Calculated properties

## ZrCu2Ga(110) surface (space group Fm-3m, no. 225), film 6.5 angstroms in thickness
HSE06 results
E_vac − EF: 4.37 eV

## HfTi2Al4 (space group I4/mmm), (101) surface, 8.3 Å film
HSE06 results
E_vac − EF: 4.45 eV

## Zr2NiZn3, (10-10) thin film, ~9 Å thick, indexed on the ordered crystal's axes, outermost Zn replaced by Ag
PBEsol results
E_vac − EF: 3.85 eV

## MoZn3(0001) surface (space group P6_3/mmc, no. 194), film 4.4 angstroms in thickness
r2SCAN results
remark: doubtful
E_vac − EF: 4.44 eV

## TiW2NbO8, (010) thin film, ~10 Å thick, indexed on the ordered crystal's axes
optPBE-vdW results
E_vac − EF: 5.12 eV

## InCu3Au4Sn4(100) surface (space group C2/m, no. 12), film 19.9 angstroms in thickness
HISS results
E_vac − EF: 4.67 eV

## Y3C2, (11-20) film, about 7 Å thick
rev-vdW-DF2 results
E_vac − EF: 2.68 eV

## MgZrSb2(10-10) surface (space group P-3m1, no. 164), film 3.5 angstroms in thickness
MS-B86bl results
E_vac − EF: 4.22 eV

## Sc2Te(100) surface (space group C2/m, no. 12), film 15.0 angstroms in thickness
HSE06 results
E_vac − EF: 3.66 eV

## SrN(010) surface (space group C2/m, no. 12), film 9.3 angstroms in thickness
r2SCAN results
E_vac − EF: 1.95 eV

## TiMo (space group Pmmn), (010) surface, 7.9 Å film
v2-sregTM results
E_vac − EF: 3.62 eV

## ordered AlP0.4Sb0.6(100) surface (space group I-4m2, no. 119), film 6.2 angstroms in thickness
r2SCAN results
remark: doubtful
E_vac − EF: 4.98 eV

## Ta2Ru5As (space group Pbam), (100) surface, 10.8 Å film
HSE06 results
E_vac − EF: 4.23 eV

## Zr5Se4(110) surface (space group I4/m, no. 87), film 7.3 angstroms in thickness
BEEF-vdW results
E_vac − EF: 3.77 eV

## BaYPt2P2(11-20) surface (space group P-3m1, no. 164), film 8.2 angstroms in thickness
v2-sregTM results
E_vac − EF: 3.66 eV

## ScInAl, (11-20) thin film, thickness ≈ 14 Å, Cd substituted for the outermost Al
N12 results
E_vac − EF: 4.00 eV

## HfCoAl2(001) surface (space group Cmcm, no. 63), film 13.2 angstroms in thickness
r2SCAN results
E_vac − EF: 4.03 eV

## PtAg3Zn4(110) surface (space group P4/mmm, no. 123), film 10.2 angstroms in thickness
r2SCAN+SOC results
E_vac − EF: 4.61 eV

## Zr3Co2PdAl3(10-10) surface (space group P-62m, no. 189), film 12.0 angstroms in thickness
PBEsol results
E_vac − EF: 3.84 eV

## CoCu2Al3(11-20) surface (space group P3m1, no. 156), film 5.4 angstroms in thickness
r2SCAN results
E_vac − EF: 4.28 eV

## AgAl3 (space group P4/nmm), (100) surface, 10.1 Å film
r2SCAN+D4 results
E_vac − EF: 4.21 eV

## InSnSb (space group R3m), (11-20) surface, 6.3 Å film
HSE06 results
E_vac − EF: 4.05 eV

## TaNi3, (0001) thin film, thickness ≈ 13 Å, Fe substituted for the outermost Ni
HSE06 results
remark: doubtful: the result may owe much to the strain of another method's geometry
E_vac − EF: 5.15 eV

## Sr2Ni3, (100) thin film, ~8 Å thick
HISS results
remark: doubtful: the cells may be in different spin or electronic states, so their differences needn't come from the stated change
E_vac − EF: 2.69 eV

## Sc3SeS2(001) surface (space group Immm, no. 71), film 11.1 angstroms in thickness
r2SCAN results
E_vac − EF: 2.84 eV

## Ni5SnAs2(001) surface (space group Immm, no. 71), film 11.1 angstroms in thickness
MS-PBEl results
E_vac − EF: 4.89 eV

## Hf2Ni2Sn (space group P42/mnm), (100) surface, 7.0 Å film
r2SCAN+rVV10 results
E_vac − EF: 3.97 eV

## Sc4CP2(010) surface (space group Pbam, no. 55), film 10.3 angstroms in thickness
HSE06 results
E_vac − EF: 2.67 eV

## Mg4Zr5(100) surface (space group I4/mmm, no. 139), film 9.4 angstroms in thickness
vdW-DF3-opt1 results
E_vac − EF: 3.56 eV

## Mn2Rh6B(111) surface (space group Fm-3m, no. 225), film 4.5 angstroms in thickness
PBEsol results
E_vac − EF: 5.12 eV

## MgHfPt2Sb2(110) surface (space group I-42d, no. 122), film 11.1 angstroms in thickness
SCAN+rVV10 results
E_vac − EF: 4.34 eV

## Fe2Ir5Ni2, (001) thin film, ~11 Å thick, indexed on the ordered crystal's axes
r2SCAN results
remark: not the ground state
E_vac − EF: 5.11 eV